Calculated properties

Task: estimate the HSE06 at r²SCAN's lattice result for the Ca_Ga–S_N pair in α-gallium nitride (charge 0, C3v symmetry, local vibrational mode: the 2nd highest of 2, mainly a stretch of Ga-S, degenerate, in a phonon gap) (remark: its lab check passed, but had no case like this).
Answer: harmonic wavenumber ν̃ 410 cm⁻¹

Task: estimate the HSE06 ΔSCF on r²SCAN geometries result for the S_As defect in zinc blende aluminum arsenide (space group F4̄3m) (charge +1, atom: Al with 3 As at 2.44 Å and 1 S at 2.47 Å, 2.5 Å from the defect) (remark: such values missed their lab check, which had only other elements; one k-point can split like atoms by about 0.3 eV).
Answer: binding-energy shift of the Al 2p photoemission peak from its position in the defect-free material 0.91 eV

Task: estimate the transition-state theory with Eckart tunneling on ωB97M-V//ωB97X-D3(BJ) result for the gas-phase protolysis Mo(CH2CHCH2)Cp(CO)2 + (CH3)3CNH2 → Mo((CH3)3CNH)Cp(CO)2 + CH3CHCH2 (remark: this method missed its lab check on rates).
Answer: log10 of the high-pressure-limit rate constant (cm³ molecule⁻¹ s⁻¹) at 100 °C -34.0, log10 of the high-pressure-limit rate constant (cm³ molecule⁻¹ s⁻¹) at 200 °C -30.2, log10 of the high-pressure-limit rate constant (cm³ molecule⁻¹ s⁻¹) at 300 °C -27.6 and log10 of the high-pressure-limit rate constant (cm³ molecule⁻¹ s⁻¹) at 400 °C -25.8

Q: What does rev-vdW-DF2 give for (Y_MoV_Se) pair in suspended monolayer 2H-MoSe₂ (remark: a lower bound, as the guest's own compounds aren't counted; not checked against measurements)?
A: The neutral defect formation energy under Mo-rich conditions, with μ_Y referenced to hcp Y is 1.47 eV and the neutral defect formation energy under Se-rich conditions, with μ_Y referenced to hcp Y is 0.54 eV.

Task: estimate the TASK on r²SCAN geometries result for GaAlAs2 (P-4m2) with S on 6.25% of the As sites (1.4×10²¹ cm⁻³) (ordered alloy, periodic array of neutral dopants, at the undoped r2SCAN lattice, no spin-orbit coupling) (remark: the same calculation in HSE06 missed its lab check).
Answer: free-carrier optical mass for light polarised along c (rigid-band host, equal electron concentration) 0.422 m₀ and optical effective mass perpendicular to the c axis (undoped host, rigid bands, same electron concentration) 0.364 m₀

Task: estimate the G0W0@ωB97X-D3(BJ)//ωB97X-D3(BJ) result for gaseous GaEtCl (name: chloro(ethyl)gallium) (remark: not checked against measurements).
Answer: binding energy of occupied level 1, counted from the highest, with levels of like energy grouped 8.0 eV, binding energy of occupied level 2, counted from the highest, with levels of like energy grouped 10.5 eV, binding energy of occupied level 3, counted from the highest, with levels of like energy grouped 11.1 eV, binding energy of occupied level 4, counted from the highest, with levels of like energy grouped 11.3 eV, binding energy of occupied level 5, counted from the highest, with levels of like energy grouped 11.5 eV and binding energy of occupied level 6, counted from the highest, with levels of like energy grouped 13.0 eV

Task: estimate the RPBE on r²SCAN geometries result for Ta on Ni's site in NiSi2 (space group Fm-3m) (rich limits set by the pure elements or spontaneous vacancies, ignoring other compounds) (remark: not checked against measurements).
Answer: defect formation energy of dissolved Ta, Ni-rich chemical potentials, bulk Ta reference 2.67 eV and defect formation energy of dissolved Ta, Si-rich chemical potentials, bulk Ta reference 1.73 eV

Task: estimate the HSE06-D3(BJ) on r²SCAN+rVV10 geometries result for one Ne atom on free-standing monolayer h-BN with a triangular 16-atom hole (ten B and six N) whose 12 rim atoms are replaced by O (the relaxed defect's two sides differ, and one is called the upper) (remark: r2SCAN+rVV10 missed its lab check on the few such cases measured).
Answer: E_ads in the upper-side physisorption well (negative = bound) -0.013 eV

Task: estimate the RPBE on r²SCAN geometries result for Bi on Ta's site in amorphous Ta50Si20N30 (mean over sites) (remark: not checked against measurements; a learned potential made the glass).
Answer: substitutional formation energy referenced to bulk Bi and bulk Ta 3.52 eV

Task: estimate the r²SCAN result for the C_B–Hᵢ pair in BN (boron nitride) (space group F4̄3m) (charge -2, C1 but nearly Cs symmetry, local vibrational mode: the 2nd highest of 3, a bend or wag of H across its bond to C).
Answer: fraction of the mode's kinetic energy localized on the defect's H atom 0.90, kinetic energy distribution (KED) fraction for the more strongly contributing of 2 N atoms located 1.47 Å from the defect C 0.04, fraction of the mode's kinetic energy on an N atom 1.47 Å from the defect's C (smaller fraction of 2 such atoms) 0.03 and angle of the mode eigenvector to a ⟨110⟩ axis at the defect's hydrogen atom 3 deg

Task: estimate the r²SCAN with HSE06 band edges + a polaron self-interaction correction result for the Ba_Al defect in GaAl₇N₈ (gallium aluminum nitride) (space group Cm) (ordered alloy, 2a site coordinated by 4 N at an average distance of 1.90 Å, under the growth conditions most favorable for this defect, Δμ_Ba = -1.44 eV and Δμ_Al = -2.23 eV relative to the elemental phases) (remark: not converged with the cell's size; not checked against measurements).
Answer: formation energy at the VBM for charge state 0 6.65 eV

Task: estimate the rev-vdW-DF2//r²SCAN+rVV10 result for the etch step (*Ge)2(*GeH)Ge• + PF5(g) → (*Ge)2(*GeH)GeF + PF4(g) (the dangling bond taking F from PF5) on (100) germanium with a 2×1 dimer reconstruction and every dimer atom singly H-terminated (periodic slab with a lateral area of 1.28 nm²) (remark: not checked against measurements; other bonds change too).
Answer: ΔE (separated reactants → separated products) 0.59 eV, ΔE_rxn from isolated reactants to adsorbed products (before desorption) -0.15 eV and energy required to desorb the volatile reaction product 0.74 eV

Task: estimate the scalar-relativistic MP2 result for an isolated pair of neutral Tc and Re atoms (lowest electronic state found, spin-unrestricted) (remark: unlike r2SCAN's).
Answer: net unpaired electron count at an internuclear distance of 2 Å 0.00

Task: estimate the harmonic transition-state theory on r²SCAN+rVV10//rev-vdW-DF2 result for the AlH(CH₃)₂* → Al(CH₃)₂* + H* step on Al-terminated RuAl(100) at a CO precoverage of 11.2 nm⁻² (simulation cell of 1.07 nm² in the surface plane) (remark: the same calculation in rev-vdW-DF2 missed its lab check on clean surfaces' barriers; the surface itself rearranges; the layer rearranges into a higher form than its reference, and a lower one may exist).
Answer: log₁₀ of the reaction probability per gas-surface collision at 300 °C, without blocking by the layer -12.9

Task: estimate the r²SCAN-D4//ωB97X-D3(BJ) result for the gas-phase dissociative electron attachment e⁻ + Co(C2Me2)(CO)2(NO) → Co(CO)2(NO)⁻ + MeC≡CMe (C2Me2: 2-butyne) (remark: not checked against measurements).
Answer: thermodynamic threshold energy at 0 K -0.78 eV

Q: What does r²SCAN give for zinc in place of an molybdenum atom in amorphous MoN (mean value over the sites sampled) (remark: not checked against measurements; a learned potential made the glass; other atoms move most in some hops; only 2 sites gave a value; sites were chosen for an easy hop of the host's atom)?
A: The vacancy exchange barrier with a neighboring Mo vacancy is 0.52 eV.